Computed values

Task: estimate the r²SCAN+rVV10 result for monoclinic potassium aluminum telluride KAlTe2 (#15).
Answer: mean Bader basin volume (K) 23.5 Å³, mean Bader basin volume (Al) 8.1 Å³ and mean Bader basin volume (Te) 54.5 Å³

Task: estimate the r²SCAN+rVV10 result for Na3LuAt6 (C2).
Answer: mean Bader basin volume (Na) 10.3 Å³, mean Bader basin volume (Lu) 16.3 Å³ and mean Bader basin volume (At) 57.8 Å³

Task: estimate the r²SCAN+U+rVV10 result for CuF2·2H2O (C2/m).
Answer: mean Bader basin volume (Cu) 9.1 Å³, mean Bader basin volume (O) 15.2 Å³, mean Bader basin volume (H) 1.4 Å³ and mean Bader basin volume (F) 13.5 Å³

Task: estimate the r2SCAN result for Rb8Tl11 (R-3c).
Answer: mean Bader basin volume (Rb) 37.2 Å³ and mean Bader basin volume (Tl) 47.4 Å³

Q: What does r2SCAN give for tetragonal intermetallic NbVGa2 (#123)?
A: The mean Bader basin volume (Nb) is 16.1 Å³, the mean Bader basin volume (V) is 11.9 Å³ and the mean Bader basin volume (Ga) is 16.5 Å³.

Task: estimate the r²SCAN+rVV10 result for C7H14ClN10O6Sm (P-1).
Answer: mean Bader basin volume (Sm) 15.2 Å³, mean Bader basin volume (C) 6.2 Å³, mean Bader basin volume (O) 15.1 Å³, mean Bader basin volume (N) 13.1 Å³, mean Bader basin volume (H) 4.1 Å³ and mean Bader basin volume (Cl) 31.0 Å³

Task: estimate the r²SCAN+rVV10 result for tetragonal SrBi2Cu2O4Se2 (#139).
Answer: mean Bader basin volume (Sr) 15.7 Å³, mean Bader basin volume (Bi) 21.6 Å³, mean Bader basin volume (Cu) 13.0 Å³, mean Bader basin volume (O) 14.4 Å³ and mean Bader basin volume (Se) 27.3 Å³

Q: What does r2SCAN give for rhombohedral intermetallic La4Cd3In (#166)?
A: The mean Bader basin volume (La) is 27.0 Å³, the mean Bader basin volume (Cd) is 33.2 Å³ and the mean Bader basin volume (In) is 37.2 Å³.

Q: What does r2SCAN give for monoclinic intermetallic Pd2Ag3Au6 (#12)?
A: The mean Bader basin volume (Pd) is 15.8 Å³, the mean Bader basin volume (Ag) is 15.3 Å³ and the mean Bader basin volume (Au) is 18.1 Å³.

Q: What does r2SCAN give for orthorhombic barium lanthanum gallium oxide BaLaGa3O7 (#35)?
A: The mean Bader basin volume (Ba) is 24.0 Å³, the mean Bader basin volume (La) is 19.2 Å³, the mean Bader basin volume (Ga) is 9.0 Å³ and the mean Bader basin volume (O) is 15.8 Å³.

Task: estimate the r2SCAN result for orthorhombic intermetallic AgZnAl14 (#38).
Answer: mean Bader basin volume (Ag) 21.2 Å³, mean Bader basin volume (Zn) 16.8 Å³ and mean Bader basin volume (Al) 15.6 Å³

Task: estimate the r2SCAN result for hexagonal calcium vanadium oxide Ca5V3O13 (#176).
Answer: mean Bader basin volume (Ca) 12.2 Å³, mean Bader basin volume (V) 7.4 Å³ and mean Bader basin volume (O) 16.0 Å³